First-principles data

constrained RPA (on r2SCAN's bands without spin) run on VP2O7 (C2), bands: r2scan finished: cRPA Hubbard U for the frontier d bands = 4.1 eV, cRPA Hund's coupling J for the frontier d bands = 0.43 eV, cRPA U/W ratio of the frontier d bands = 6.40, ion-to-ion electron-transfer cost over the orbitals' spread due to hopping = 5.31
constrained RPA (on r2SCAN's bands without spin) run on β-titanium(III) bromide (P6_3/mcm), bands: r2scan finished: cRPA Hubbard U for the frontier d bands = 3.8 eV, cRPA Hund's coupling J for the frontier d bands = 0.37 eV, cRPA U/W ratio of the frontier d bands = 1.08, ion-to-ion electron-transfer cost over the orbitals' spread due to hopping = 1.42
constrained RPA (on PBEsol's bands without spin) run on CsVCl3 (P63/mmc) finished: cRPA Hubbard U for the frontier d bands = 4.3 eV, cRPA Hund's coupling J for the frontier d bands = 0.40 eV, cRPA U/W ratio of the frontier d bands = 1.47, ion-to-ion electron-transfer cost over the orbitals' spread due to hopping = 5.77
constrained RPA (on r2SCAN's bands without spin) run on molybdenum(III) fluoride (R-3c), bands: r2scan finished: cRPA Hubbard U for the frontier d bands = 5.1 eV, cRPA Hund's coupling J for the frontier d bands = 0.40 eV, cRPA U/W ratio of the frontier d bands = 3.68, ion-to-ion electron-transfer cost over the orbitals' spread due to hopping = 4.54
constrained RPA (on r2SCAN's bands without spin) run on rutile-type PdF2 (P42/mnm), bands: r2scan finished: cRPA Hubbard U for the frontier d bands = 6.5 eV, cRPA Hund's coupling J for the frontier d bands = 0.45 eV, cRPA U/W ratio of the frontier d bands = 1.94, ion-to-ion electron-transfer cost over the orbitals' spread due to hopping = 3.37
constrained RPA (on r2SCAN's bands without spin) run on CoBr2 (P-3m1), bands: r2scan finished: cRPA Hubbard U for the frontier d bands = 4.4 eV, cRPA Hund's coupling J for the frontier d bands = 0.55 eV, cRPA U/W ratio of the frontier d bands = 2.13, ion-to-ion electron-transfer cost over the orbitals' spread due to hopping = 5.50
constrained RPA (on PBEsol's bands without spin) run on vanadyl molybdate (P4/n) finished: cRPA Hubbard U for the frontier d bands = 1.3 eV, cRPA U/W ratio of the frontier d bands = 1.71, ion-to-ion electron-transfer cost over the orbitals' spread due to hopping = 1.59
constrained RPA (on PBEsol's bands without spin) run on CsNaNi2F6 (Amm2) finished: cRPA Hubbard U for the frontier d bands = 8.0 eV, cRPA Hund's coupling J for the frontier d bands = 0.65 eV, cRPA U/W ratio of the frontier d bands = 3.41, ion-to-ion electron-transfer cost over the orbitals' spread due to hopping = 4.91
constrained RPA (on PBEsol's bands without spin) run on LiRuF6 (R-3) finished: cRPA Hubbard U for the frontier d bands = 5.0 eV, cRPA Hund's coupling J for the frontier d bands = 0.27 eV, cRPA U/W ratio of the frontier d bands = 12.41, ion-to-ion electron-transfer cost over the orbitals' spread due to hopping = 14.97
constrained RPA (on r2SCAN's bands without spin) run on sodium manganese trichloride (R-3), bands: r2scan finished: cRPA Hubbard U for the frontier d bands = 5.4 eV, cRPA Hund's coupling J for the frontier d bands = 0.53 eV, cRPA U/W ratio of the frontier d bands = 2.80, ion-to-ion electron-transfer cost over the orbitals' spread due to hopping = 19.03
constrained RPA (on r2SCAN's bands without spin) run on MnScAlO4 (R3m), bands: r2scan finished: cRPA Hubbard U for the frontier d bands = 5.1 eV, cRPA Hund's coupling J for the frontier d bands = 0.49 eV, cRPA U/W ratio of the frontier d bands = 2.18, ion-to-ion electron-transfer cost over the orbitals' spread due to hopping = 4.77
constrained RPA (on PBEsol's bands without spin) run on AgSe2O5 (C2/c) finished: cRPA Hubbard U for the frontier d bands = 2.3 eV, cRPA U/W ratio of the frontier d bands = 1.68, ion-to-ion electron-transfer cost over the orbitals' spread due to hopping = 1.70
constrained RPA (on PBEsol's bands without spin) run on CdNbBr6 (P312) finished: cRPA Hubbard U for the frontier d bands = 2.4 eV, cRPA Hund's coupling J for the frontier d bands = 0.23 eV, cRPA U/W ratio of the frontier d bands = 3.63, ion-to-ion electron-transfer cost over the orbitals' spread due to hopping = 2.37
constrained RPA (on PBEsol's bands without spin) run on orthorhombic CuGeO3 (Pmma) finished: cRPA Hubbard U for the frontier d bands = 3.4 eV, cRPA U/W ratio of the frontier d bands = 2.96, ion-to-ion electron-transfer cost over the orbitals' spread due to hopping = 2.70
constrained RPA (on r2SCAN's bands without spin) run on orthorhombic silver difluoride, bands: r2scan finished: cRPA Hubbard U for the frontier d bands = 2.7 eV, cRPA U/W ratio of the frontier d bands = 1.57, ion-to-ion electron-transfer cost over the orbitals' spread due to hopping = 1.68
constrained RPA (on PBEsol's bands without spin) run on MnB2O4 (Pc) finished: cRPA Hubbard U for the frontier d bands = 5.3 eV, cRPA Hund's coupling J for the frontier d bands = 0.53 eV, cRPA U/W ratio of the frontier d bands = 3.93, ion-to-ion electron-transfer cost over the orbitals' spread due to hopping = 9.54